First-principles data

formula & system & theory & distance between the closest pair of molecule S and sheet B atoms [Å] & maximum S–H bond distance in the guest molecule [Å] & maximum displacement magnitude u$_{max}$ among sheet atoms [Å] & total magnetization [Bohr magnetons] \\
\hline
one H$_2$S molecule on a freestanding single h-BN layer with a 10-atom fused double-ring pore whose 8 rim atoms are each mono-H-terminated & physisorbed configuration on the upper face of the relaxed defect, whose top and bottom faces differ & r2SCAN+rVV10 & 3.78 & 1.343 & 0.59 & 0.00 \\